{"compound": "gas-phase ion-pair formation e⁻ + RhCp(C2H4)(CO) → RhCp(CO)⁻ + C2H4⁺ + e⁻", "method": "B2GP-PLYP-D3(BJ)//ωB97X-D3(BJ)", "remark": "not checked against measurements", "thermodynamic energy threshold E_thr at 0 K [eV]": 10.83}
{"compound": "β-Si3N4(0001) surface with 6.0 NH2 and 6.0 NH groups per nm²", "system": "Hf atom (in C2H11AlHfN3; bonded to 3 N, and to 4 N of the surface) of the adsorbed product of the step Hf-N-H* + AlMe3 → Hf-N-AlMe2* + CH4 (earlier: HfCl4 binds at N-H and loses Cl as HCl, then NH3 replaces the grafted group's Cl with NH2, releasing HCl (three times)), adsorbate coverage of 0.67 per nm²", "method": "PBEsol ΔSCF on r2SCAN+rVV10 geometries", "remark": "its lab check passed, but had no case like this; its calibration, in a metal, may not carry over; the product may have lower forms; less sure for a transition metal in a compound", "E_B(Hf 4f7/2) (adsorbate-free surface E_vac = 0, calibrated to one experimental line) [eV]": 18.78}
{"compound": "CH3CH2OH* dissociation to CH3CHOH* and H* on the Ru(0001) surface with 1.9 preadsorbed EtCp ligands per nm²", "system": "surface cell area 1.59 nm²", "method": "rev-vdW-DF2", "remark": "not checked against measurements", "surface reaction energy ΔE, each adsorbate in its own cell [eV]": -0.22}
{"compound": "one silicon atom incorporated at the zirconium lattice site 1.1 Å below the ZrSi2 (021) surface terminated by silicon", "system": "axes c < a < b", "method": "RPBE on rescaled rev-vdW-DF2 geometries", "remark": "the same calculation in rev-vdW-DF2 missed its lab check on pure metals; reference state: metastable, as a structure with a displaced host atom lies lower", "ΔE_seg (this site minus the equivalent site at 4.6 Å depth) [eV]": -1.22}
{"compound": "osbornite (titanium nitride)", "system": "Zn substituting for Ti (Zn(Ti))", "method": "r2SCAN meta-GGA", "remark": "not checked against measurements", "isotropic elastic dipole (positive for lattice expansion) [eV]": 1.5}
{"compound": "amorphous InGaZnO4 of low density (5.24 g/cm³)", "system": "O atom (bonded to 2 Ga and 1 Zn; 3.87 Å from the defect) at an O vacancy holding one H (charge -1; as H on metal; the missing O was bonded to 2 In and 1 Zn; nearest metals In at 1.6 Å, In at 1.8 Å, Zn at 2.2 Å, Zn at 2.6 Å and In at 3.4 Å)", "method": "LAK on r2SCAN geometries", "remark": "such values missed their lab check; a learned potential made the glass; metals trap two of the electrons, and in HSE06 such forms are almost never as stable as charge +1; the sign means little, as η is near 1", "¹⁷O C_Q [MHz]": -3.68}
{"compound": "CaPdCd", "space_group": "Pnma, #62", "system": "relaxed using the r2SCAN functional, b the shortest axis and c the longest", "method": "LAK", "average Fermi velocity [×10⁵ m/s]": 7.26}
{"compound": "reaction Mo(Cp)* → Mo(cyclo[CCHCHCHCH])* + H* on Mo(111)", "method": "harmonic transition-state theory on optB88-vdW//rev-vdW-DF2", "remark": "the same calculation in rev-vdW-DF2 missed its lab check on barriers", "log10 of the rate constant of the forward reaction in s⁻¹ at 200 °C": 0.8, "log10 of the rate constant of the forward reaction in s⁻¹ at 300 °C": 2.8, "log10 of the rate constant of the forward reaction in s⁻¹ at 400 °C": 4.3, "lg(k_rev/s⁻¹) at 300 °C, site-normalised, unit coverages": 4.4}
{"compound": "a-As2Se3", "system": "reaction As-As + H2O → As-OH + H-As of one molecule with one As-As bond, at one 2.57 Å bond picked for a low transition state and for a low product, with the attacked As bonded to 2 Se and 1 As, and the leaving As to 2 Se and 1 As at angles of 97° and 98° to the bond", "method": "r2SCAN on r2SCAN+rVV10 geometries", "remark": "the same calculation in r2SCAN+rVV10 missed its lab check on reaction energies; a learned potential made the glass", "ΔE_r with respect to the isolated gas molecule and the empty glass host (exothermic if < 0) [eV]": 0.48}
{"compound": "complexation of aqueous [RuO(OH)4] by H2O2 to form [RuO(O2)(OH)2(H2O)] with loss of H2O", "system": "ligand, in any protonation state: peroxide", "method": "r2SCAN-D4/SMD//B3LYP-D4 with 12 explicit outer waters", "remark": "not checked against measurements, and ωB97M-V/SMD's mean absolute error on binding constants is 1.8 log units; a structure keeps a stray imaginary mode; a ligand is largely a radical, so the oxidation state is only formal", "log10 equilibrium constant (25 °C)": 4.5}
{"compound": "gas-phase dissociative electron attachment e⁻ + Zr(SiMe3)Cl3 → ZrCl3⁻ + SiMe3", "method": "r2SCAN-D4//ωB97X-D3(BJ)", "remark": "not checked against measurements; a ground state's spin is unsure", "thermodynamic energy threshold E_thr at 0 K [eV]": 0.98}
{"compound": "molybdenum disilicide", "space_group": "I4/mmm, #139", "system": "Ti diffusing by the vacancy mechanism, substitutional on the Mo site, paired with V_Mo", "method": "r2SCAN meta-GGA", "remark": "a structure wasn't relaxed in its final electronic state", "QTAIM charge of Ti in the ground-state configuration [e]": 1.18, "Ti magnetic moment in the lowest-energy configuration [Bohr magnetons]": 0.0, "defect-induced volume change upon relaxation, lowest-energy state [Å³]": -1.9, "minimum Ti-Si distance in the ground state [Å]": 2.58, "minimum Ti-Mo distance in the ground state [Å]": 3.20}
{"compound": "fluorinated m-HfO2(-111) slab with 18.3 F atoms per nm² of surface", "system": "C atom (bonded to H and 2 O) of intact adsorbed HCOOH, adsorbate coverage of 0.76 per nm²", "method": "r2SCAN on r2SCAN+rVV10 geometries", "remark": "the surface is metastable, as it has a lower form; a bond of the surface opens; less sure, as electrons probably drifted into a level that the hole pulls down", "atoms-in-molecules (AIM) charge on C with the core vacancy present and its charge counted [e]": 0.60, "core-hole-induced increase in the adsorbate's Bader electron count (overestimates CT)": 0.18}
{"compound": "initially bare monoclinic ZrO2 (-111) surface at a HF coverage of 6.8 nm⁻²", "system": "1.33 nm² surface cell", "method": "r2SCAN+rVV10", "remark": "a rebuilt layer, which a real surface needn't reach", "number of broken back bonds per cell": 6}
{"compound": "gaseous NiH2", "system": "name: nickel dihydride", "method": "r2SCAN-D4//ωB97X-D3(BJ)", "remark": "a ground state's spin is unsure", "singlet energy relative to the triplet (without ZPE) [eV]": 0.05}
{"compound": "Y,Ta-codoped polar orthorhombic HfO2 (Pca2₁) with 3.12% Y and 3.12% Ta on the cation sites", "system": "zero external stress, one Hf30YTaO64 SQS supercell, one domain, index 1 for the long axis and 3 for the polar axis, pointing along P relative to fluorite", "method": "r2SCAN meta-GGA", "remark": "not checked against measurements", "elastic constant C44 [GPa]": 96, "elastic constant C55 [GPa]": 91, "elastic constant C66 [GPa]": 134}
{"compound": "reactant complex for gas-phase abstraction from AlH(CH3)2 by atomic chlorine to give Al(CH3)2 and HCl", "system": "calculated as a doublet", "method": "ωB97X-D3(BJ)", "d(Al–H) for the bond broken by the reaction [Å]": 1.59, "Al-H MBO (bond broken on reaction)": 0.94, "Cl-H bond distance (bond that forms during the reaction) [Å]": 3.15, "chlorine-hydrogen bond order from Mayer analysis for the bond that the reaction forms": 0.00}
{"compound": "methyl-terminated amorphous SiO2 with residual OH (2.8 Si-CH3 and 1.4 OH per nm²), a model of SiOCH", "system": "reaction C6H15Si* + H2 → C6H16Si + H* at a full inhibitor layer of butyl(dimethylamino)dimethylsilane (bound by SiMe2(nBu)(NMe2) + H* → SiC6H15* + C2H7N; 0.7 per nm²), at a gas pressure of 10 Pa, in a 1.45 nm² simulation cell", "method": "transition-state theory on rev-vdW-DF2//r2SCAN+rVV10", "remark": "r2SCAN+rVV10 missed its lab check on layers' densities and losses; one patch of a glass that a learned potential made; the slab may have a lower form", "log10(net TOF / s⁻¹) at 150 °C, without competing reactions": -27.3, "log10(net TOF / s⁻¹) at 250 °C, without competing reactions": -21.6, "log10(net TOF / s⁻¹) at 350 °C, without competing reactions": -17.7, "log10(net TOF / s⁻¹) at 450 °C, without competing reactions": -14.9}
{"compound": "a-Ga2O3 containing one V_O", "system": "site-averaged", "method": "HSE06 (relaxed in HSE06) + transition-state theory with r2SCAN prefactors", "remark": "a learned potential made the glass; not checked against measurements", "log10 vacancy hopping rate [s⁻¹], lowest-E_a jump, charge +2, 100 °C": 5.0, "log10 vacancy hopping rate [s⁻¹], lowest-E_a jump, charge +2, 250 °C": 7.2, "log10 vacancy hopping rate [s⁻¹], lowest-E_a jump, charge +2, 400 °C": 8.5}
{"compound": "vacancy of Se beside a vacancy of Se across the layer in free-standing monolayer GeSe (puckered)", "method": "rev-vdW-DF2", "remark": "the same atoms are lower as another defect; an unsure charge correction; such values missed their lab check", "(−2/−1) defect level above the top of the valence band [eV]": 1.30, "(−2/−1) defect level below the bottom of the conduction band [eV]": -0.12, "ε(-1/-2) − E_vac [eV]": -3.41}
{"compound": "the aqueous cleavage of the In-P bond of In(OH)2(H2O)-PH2 (a cluster model of InP) by H2SO4", "system": "3 further explicit waters, etchant at 1 mol/L, its parts already together, a path on which the metal first binds the new group", "method": "r2SCAN-D4/SMD//B3LYP-D4", "remark": "this method missed its lab check; the change with temperature is unreliable; the metal has fewer neighbors than in many solids, so may react far more easily than its film; the metal may hold too few waters; ωB97M-V's barriers on metals are below measured ones", "log₁₀(k_TST/s⁻¹) per bond (80 °C, [preassociated etchant] = 1 M)": 2.9, "log₁₀(k_TST/s⁻¹) per bond (160 °C, [preassociated etchant] = 1 M)": 5.0}
{"compound": "the reaction Ta(NH)* → Ta* + NH* on N-terminated ε-TaN(10-11)", "method": "harmonic transition-state theory on optB88-vdW//rev-vdW-DF2", "remark": "the same calculation in rev-vdW-DF2 missed its lab check on barriers; the saddle has no imaginary mode on a rigid slab; the barrier may be far too high, as the path may not begin at the reactant's lowest pose", "log10 of the rate constant of the forward reaction in s⁻¹ at 200 °C": 1.2, "log10 of the rate constant of the forward reaction in s⁻¹ at 300 °C": 3.2, "log10 of the rate constant of the forward reaction in s⁻¹ at 400 °C": 4.7, "lg(k_rev/s⁻¹) at 300 °C, site-normalised, unit coverages": 7.9}
{"compound": "hydrogenated amorphous silicon carbonitride (SiCN:H) with 39% H (modelled as Si36N22C28H54)", "system": "one Ne atom, at one cell's bottleneck, centred 2 Å from the nearest atom of the undisturbed glass, closest contact Ne to H 2.13 Å, at the transition state", "method": "r2SCAN+rVV10", "remark": "the glass is a bond-switching model", "net Bader charge of the neon atom [e]": -0.03, "maximum atomic displacement of the glass [Å]": 0.28, "glass strain energy [eV]": 0.03}
{"compound": "copper", "space_group": "Fm-3m, #225", "system": "freestanding [110]-oriented nanowire, 0.63 nm in diameter,, 7 atoms per unit cell", "method": "RPBE on rescaled r2SCAN geometries", "remark": "this method missed its lab check on elements' work functions", "work function Φ [eV]": 4.29}
{"compound": "Si2H6 on H-terminated 4H-SiC(0001), all top-layer Si dangling bonds capped by H", "system": "undissociated, 1.02 molecules/nm²", "method": "rev-vdW-DF2//r2SCAN+rVV10", "remark": "not checked against measurements", "ΔE_ads (negative means binding) [eV]": -0.22}
{"compound": "C2H6 adspecies on the Si-terminated (011) surface of PtSi (cell axes b < a < c)", "method": "optB88-vdW//rev-vdW-DF2", "remark": "the same calculation in rev-vdW-DF2 missed its lab check", "binding energy to the surface (negative if bound) [eV]": -0.31, "ΔE_f [CH4(g)/H2(g) reference] [eV]": 0.41}
{"compound": "reaction Al(acac)* → Al* + acac* on Al-terminated RuAl(100)", "system": "acac: acetylacetonate", "method": "harmonic transition-state theory on rev-vdW-DF2", "remark": "this method missed its lab check on barriers", "log10 of the rate constant of the forward reaction in s⁻¹ at 200 °C": 0.6, "log10 of the rate constant of the forward reaction in s⁻¹ at 300 °C": 3.0, "log10 of the rate constant of the forward reaction in s⁻¹ at 400 °C": 4.8, "lg(k_rev/s⁻¹) at 300 °C, site-normalised, unit coverages": 11.4}
{"compound": "pristine anatase TiO2(101)", "system": "ordered monolayer of the carboxylic acid C13H10O2 (R-COOH → RCOO* + H*, R = biphenyl-4-yl, H* on a surface anion), Γ = 3.45 molecules nm⁻², 2/cell", "method": "r2SCAN+rVV10 on rev-vdW-DF2 geometries", "remark": "not checked against measurements; protons moved, so the layer isn't quite the equation's product", "energy change per molecule on reaction of the gas with the uncoated surface (negative if energy is released) [eV]": -2.01}
{"compound": "a-Al2O3 slab with 7.2 surface OH per nm²", "system": "reaction [C6H6N]* + MoCp2H2 → H* + [C6H6N]MoH(C5H5)2 (MoCp2H2 = bis(cyclopentadienyl)dihydridomolybdenum) at a full inhibitor layer of aniline (bound by aniline + OH* → C6H6N* + H2O; 4.5 per nm²), less one molecule per cell,, 1.11 nm² supercell", "method": "rev-vdW-DF2//r2SCAN+rVV10", "remark": "not checked against measurements; from a constrained structure, not a true saddle; one patch of a glass that a learned potential made; the slab has a lower form", "energy of the transition state with respect to the separated reactants [eV]": 2.43, "ΔE‡ (from the adsorbed state) [eV]": 3.01}
{"compound": "(001) MgO/BeO superlattice in the rock-salt structure", "system": "7 and 1 cation planes in turn, stress-free, space group Pmc21, pseudocubic axes a ≤ b, single domain at 0 K and fixed strain", "method": "DFT-LDA", "remark": "not checked against measurements; functionals give different space groups; r2SCAN+rVV10 misses the rise in permittivity seen in real (Be,Mg)O films", "ε_r (E ⊥ layers, between ±1 MV/cm)": 14.7, "induced dipole moment per unit volume perpendicular to the layers at 1 MV/cm [μC/cm2]": 1.21, "energy storage density (ESD) for a cross-plane field of 1 MV/cm [J/cm³]": 0.61}
{"compound": "carbon", "space_group": "Fd-3m, #227", "system": "Sb at a substitutional site (Sb(C)), electrically neutral, paramagnetic with 1 unpaired e⁻", "method": "HSE06 (partly with r2SCAN force constants) + T-matrix and Boltzmann transport", "remark": "the same calculation in r2SCAN missed its lab check; leaves out scattering by the defect's spin or reorientation; rough, as its electronic state depends on the k-points; the force constants are rough", "κ_L at 300 K with 1 × 10¹⁷ defects/cm³ [W/m-K]": 2560, "κ_lat(300 K) at a defect concentration of 1×10¹⁸ cm⁻³ [W/m-K]": 2320, "lattice thermal conductivity at 300 K for a defect concentration of 1 × 10¹⁹ cm⁻³ [W/m-K]": 1440, "lattice thermal conductivity at 300 K for a defect concentration of 1 × 10²⁰ cm⁻³ [W/m-K]": 429}
{"compound": "HZO", "space_group": "P21, #4", "system": "Al interstitial (Al(i)), chemically ordered alloy", "method": "r2SCAN meta-GGA", "remark": "the spin is unsure; a lower state may be missing", "number of unpaired spins in charge state +3": 0.0, "number of unpaired spins in charge state +2": 1, "number of unpaired spins in charge state +1": 0.0, "number of unpaired spins in charge state 0": 1, "number of unpaired spins in charge state -1": 0.0, "on-site magnetic moment of Al in the 0 charge state, integrated over the PAW sphere [Bohr magnetons]": 0.02}